DFT results

Formula; Symmetry; Method; Result
Rb3TiCl6; P-1, triclinic; r²SCAN+U+rVV10; "E above hull 12 meV per atom; ρ_calc 2.79 g/cm^3"
Ba2CeO4; I4/mmm; r2SCAN meta-GGA; "E above hull 26 meV per atom; cohesive energy 5.99 eV per atom; ρ_calc 5.97 g/cm^3"